Calculated properties

When a surface O atom (bonded to Si, and to Si of the adsorbate; 0.3 Å below the adsorbate-free surface's top heavy atom; one of 2 alike) beside the adsorbed product of the step O-H* + O-SiH(NMe2)2* → (O)2SiH(NMe2)* + HNMe2 (earlier: SiH(NMe2)3 binds at O-H and loses NMe2 as HNMe2) on amorphous SiO<sub>2</sub> with 4.1 OH groups/nm² (surface concentration Γ = 0.69 nm⁻²) is calculated with r2SCAN+rVV10 (remark: one small patch, and a learned potential made the glass; the surface is metastable, as it has a lower form; the product may have lower forms), the length of the O–Si bond is 1.61 Å and the oxygen–silicon bond distance to the adsorbate is 1.63 Å.

When off-center Cl_Si in yttrium monosilicide (YSi) in Cmcm is calculated with r2SCAN meta-GGA, the relaxation volume V<sub>rel</sub> calculated with a supercell of 192 lattice sites is 8.2 Å³, the minimum interatomic distance between the defect atom and Y is 2.52 Å, the off-center displacement of the Cl defect atom is 0.80 Å and the net atomic charge of the Cl defect atom from Bader analysis is -1.01 e.

We ran r2SCAN+rVV10 on the etch step (*Si)SiF3 + HCl(g) → *SiH + SiClF3(g) (HCl breaking the last Si-Si back bond; once the site has reacted with 2 HF) on Si(111) covered by 1 ML H (one per top Si atom) (1.15 nm² supercell) (remark: other bonds change too; the product probably lies well above its usual form) and found that its d(Si–H) of the new bond in the product is 1.51 Å.

We ran ωB97M-V/SMD//B3LYP-D4 on the aqueous SiH<sub>3</sub>-Cl + H2O reaction (Si–Cl cleavage assisted by HF) (microsolvated by 3 extra waters, 1 mol/L etchant, associative route) (remark: this method missed its lab check; no saddle was found, so a constrained structure stands in for it) and found that its electronic energy of the Si–O bond-forming first transition state with respect to the separated reactants is -14.8 kJ mol⁻¹.

When the reaction Al(C2H5)2* + F* → Al vacancy + AlF(C2H5)2(g) at a top Al atom (originally bonded to 2 O and 2 F) on amorphous Al<sub>2</sub>O<sub>3</sub> surface with an F coverage of 7.2 nm⁻² (1.11 nm² supercell) is calculated with ωB97M-V//r2SCAN+rVV10 (remark: not checked against measurements; a state may be metastable; one patch of a glass that a learned potential made; the surface is metastable, as it has a lower form), the desorption energy (E<sub>des</sub>) of the etch product is 2.77 eV.

We ran harmonic transition-state theory on optB88-vdW//rev-vdW-DF2 on the reaction TiCpCl3* + AlI2* → TiCpCl2* + AlClI2* on Al-terminated γ-TiAl(110) (remark: the same calculation in rev-vdW-DF2 missed its lab check on barriers; the saddle is only one stage's, and another may be higher; DFT didn't follow the whole path; further bonds break past the saddle) and found that its log10(k<sub>f</sub>/s⁻¹) at 200 °C, per site at unit coverages is 10.2, its log10(k<sub>f</sub>/s⁻¹) at 300 °C, per site at unit coverages is 10.6, its log10(k<sub>f</sub>/s⁻¹) at 400 °C, per site at unit coverages is 10.8 and its base-10 logarithm of the per-site reverse rate constant in s⁻¹ at 300 °C and unit coverages is 4.5.

When an In atom (bonded to 5 O; 3.87 Å from the defect) at interstitial H (charge -1; as H on metal; nearest metals Zn at 1.7 Å, In at 1.9 Å, Zn at 2.9 Å, In at 2.9 Å and In at 3.4 Å) in amorphous InGaZnO4 of low density (5.53 g/cm³) is calculated with r2SCAN meta-GGA (remark: not checked against measurements; a learned potential made the glass; usually not the lowest form at this charge; without the cell's charged background, about 0.2 eV higher per unit of positive charge; with the core hole its sign may differ), the In 1s binding energy shift without final-state effects, relative to the In average in the defect-free film is -0.24 eV and the In 1s binding energy shift in the initial-state approximation, relative to the same atom without the defect is -0.32 eV.

We ran harmonic transition-state theory on r2SCAN+rVV10//rev-vdW-DF2 on CH<sub>3</sub>CH* + O* -> CH<sub>2</sub>CH* + OH* on Mo (321) (remark: the same calculation in rev-vdW-DF2 missed its lab check on barriers) and found that its log10(k<sub>f</sub>/s⁻¹) at 200 °C, per site at unit coverages is 1.3, its log10(k<sub>f</sub>/s⁻¹) at 300 °C, per site at unit coverages is 3.3, its log10(k<sub>f</sub>/s⁻¹) at 400 °C, per site at unit coverages is 4.7 and its base-10 logarithm of the per-site reverse rate constant in s⁻¹ at 300 °C and unit coverages is 2.5.

When Fe on Sn's site in rutile SnO2 in P42/mnm is calculated with r2SCAN meta-GGA (remark: this charge state isn't settled), the nearest-neighbour Fe–O distance, charge state +1 is 1.89 Å, the Fe displacement from the ideal lattice site, charge state +1 is 0.00 Å, the nearest-neighbour Fe–O distance, charge state 0 is 1.92 Å and the Fe displacement from the ideal lattice site, charge state 0 is 0.00 Å.

We ran transition-state theory on rev-vdW-DF2//r2SCAN+rVV10 (no better than guessing on published processes) on the initial uptake of bis(ethylcyclopentadienyl)ruthenium with no inhibitor on clean Co(0001) vs. SiOCH modelled as methylated a-SiO<sub>2</sub> with 2.8 Si-CH<sub>3</sub>/nm² and 1.4 OH/nm² (gas-phase precursor at a pressure of 10 Pa) (remark: this method missed its lab check on sticking probabilities; first steps on ideal surfaces, not a film's selectivity; one patch of a glass that a learned potential made; the slab may have a lower form; this approach missed its lab check on selectivity; uptake on Co(0001) may be too high; uptake on SiOCH may be too high) and found that its log10(R_Co(0001)/R_SiOCH) for uptake at 250 °C is 16.6 and its log10(R_Co(0001)/R_SiOCH) for uptake at 350 °C is 13.3.

We ran r2SCAN on HSE06 geometries on interstitial O in hexagonal La2O3 in P-3m1 (charge -1, spin 1/2, about C2h symmetry, nucleus: La with 7 O at 2.27 to 2.80 Å, 4.89 Å from the atom with the most spin, mean of 4 alike) (remark: this charge is never the stable one) and found that its net spin within the atom's Voronoi cell is 0.000 electrons.

We ran transition-state theory on r2SCAN+rVV10 on the reaction [C2H5O]* + MoO2Cl2 → Cl* + [C2H5O]MoO2Cl at a full inhibitor layer of ethanol (bound by EtOH + OH* → C2H5O* + H2O; 4.5 per nm²) on hydroxylated (-111) surface of monoclinic ZrO<sub>2</sub>, with 4.5 bridging OH groups per nm² (1.33 nm² surface unit cell, gas-phase pressure of 10 Pa) (remark: not checked against measurements; no saddle was found; the products lie above the transition state; with estimated vibrations) and found that its log10 of the reactive sticking probability at 400 °C is 0.0.

We ran HSE06 hybrid DFT on a Ge substitutional on Sb in orthorhombic diantimony triselenide (Wyckoff position 4c, coordinated by 6 Se at an average distance of 2.95 Å) and found that its nearest-neighbour Ge–Se distance, charge state +3 is 2.33 Å, its Ge displacement from the ideal lattice site, charge state +3 is 0.90 Å, its nearest-neighbour Ge–Se distance, charge state -1 is 2.57 Å and its Ge displacement from the ideal lattice site, charge state -1 is 0.06 Å.

We ran B2GP-PLYP-D3(BJ)//ωB97X-D3(BJ) on the gas-phase dissociation SeCl(NHMe) → Se(NHMe) + Cl (remark: not checked against measurements) and found that its bond dissociation energy D_0 is 2.49 eV.

When an O atom (bonded to 3 In and 1 Zn; to 3 In without the defect; 3.73 Å from the defect) at an O vacancy holding one H (charge -1; as H on metal; the missing O was bonded to 3 In and 1 Zn; nearest metals In at 1.7 Å, Zn at 2.1 Å, In at 2.5 Å, In at 2.6 Å and In at 3.4 Å) in amorphous In-Ga-Zn-O (In:Ga:Zn = 5:1:3) is calculated with r2SCAN meta-GGA (remark: such values missed their lab check; a learned potential made the glass; it may ionize in a larger cell; metals trap two of the electrons, and in HSE06 such forms are almost never as stable as charge +1), the ¹⁷O C_Q is 2.34 MHz and the asymmetry parameter of the nuclear quadrupole interaction is 0.74.

When an isolated pair of neutral Li and Na atoms (lowest electronic state found, relative to the separate atoms) is calculated with scalar-relativistic PBE0 (remark: not checked against measurements), the interatomic potential at 0.25 Å is 533.4 eV, the interatomic potential at 0.3 Å is 367.7 eV, the interatomic potential at 0.35 Å is 269.6 eV, the interatomic potential at 0.4 Å is 208.0 eV, the interatomic potential at 0.45 Å is 164.3 eV and the interatomic potential at 0.5 Å is 129.4 eV.

We ran HSE06-D3(BJ)//r2SCAN+rVV10 with a ωB97M-V cluster correction on the reaction Ge-H* + MoO2Cl2 → Ge-Cl* + MoHO2Cl (ligand's swap with surface hydrogen) on Ge(100)-(2×1) with H-Ge-Ge-H surface dimers (1.28 nm² supercell) (remark: not checked against measurements) and found that its E<sub>a</sub> from the adsorbed state is 0.93 eV, its ΔE<sub>TS</sub> with reactants at infinite separation as reference is 0.30 eV, its reverse activation energy from the adsorbed products is 0.45 eV and its energetic span of the reaction path, desorption included (largest rise from any state to a later one) is 1.10 eV.

We ran BEEF-vdW + harmonic transition-state theory on rescaled rev-vdW-DF2 geometries and vibrations on outdiffusion of atomic nitrogen at the aluminum/scandium-terminated Al<sub>3</sub>Sc(111) surface (N areal density 1.1 nm⁻², from the energetically preferred site 2.15–4.3 Å below the surface to that in the top 2.15 Å) (remark: not checked against measurements) and found that its log₁₀(k/s⁻¹) at 200 °C is 2.0, its log₁₀(k/s⁻¹) at 300 °C is 3.9 and its log₁₀(k/s⁻¹) at 400 °C is 5.3.

We ran one-shot HSE06 on r2SCAN+rVV10 orbitals and geometries on a substrate-free HfO<sub>2</sub> film 4 cation layers thick, cut parallel to the (112) plane of the tetragonal P42/nmc crystal (indices in the a, b, c = 3.6, 3.6, 5.2 Å setting, adsorbate-free) (remark: not checked against measurements) and found that its bulk energy difference ΔE, parent phase minus monoclinic (P21/c) phase is 155.5 meV per cation.

When the reactant complex of the gas-phase ligand exchange AlH(CH3)2 + AlH(CH3)2 → AlH2(CH3) + Al(CH3)3 (calculated as a singlet) is calculated with ωB97X-D3(BJ), the ΔS with respect to the free reactants at 298 K and 1 bar is -193.0 J/(mol K), the interatomic distance of the additional Al···Al contact between the reactants is 2.59 Å, the additional inter-reactant Al–Al bond order (Mayer) is 0.30, the H–Al bond length (additional bond between the reactants) is 1.74 Å, the Mayer bond index of the additional H–Al bond joining the two reactants is 0.47 and the Hirshfeld charge of the first reactant fragment is 0.00 e.

When gaseous AuMe (name: methylgold) is calculated with ωB97M-V//ωB97X-D3(BJ) (remark: not checked against measurements), the first vertical ionization energy is 9.27 eV, the adiabatic IE is 9.20 eV, the vertical EA is 0.47 eV, the adiabatic electron affinity is 0.57 eV and the anion vertical electron detachment energy (VEDE) is 0.63 eV.

When rutile TiO<sub>2</sub> with 2 In_Ti and 2 H_i per 8-f.u. cell (lowest arrangement found, stress-free, space group Ima2) is calculated with DD-PBE0 on r2SCAN+rVV10 geometries (remark: not checked against measurements), the calculated bandgap is 3.8 eV.

We ran HISS on a Si dangling bond (backed by two Ge and one Si) with Sb in place of the Si near the interface of HfO2/SiO2 on Si0.75Ge0.25(001) strained to Si (0.6-Å depth in Si<sub>0.75</sub>Ge<sub>0.25</sub> relative to interface 4, where the lower (001) face of Si<sub>0.75</sub>Ge<sub>0.25</sub> meets SiO<sub>2</sub>) (remark: one site in one model; not checked against measurements) and found that its passivation reaction energy (negative if exothermic) exchanging atoms with rhombohedral Sb and Si (Fermi level at mid-gap of Si0.75Ge0.25) is -1.13 eV.

When the (01-14) facet of elemental ruthenium (Ru) in P6<sub>3</sub>/mmc (unreconstructed (0001) vicinal) is calculated with r2SCAN+rVV10 on rescaled PBEsol geometries (remark: not checked against measurements), the electron work function is 4.6 eV. In experiments on Ru (hcp, P63/mmc), the work function is 4.71 eV (298 K).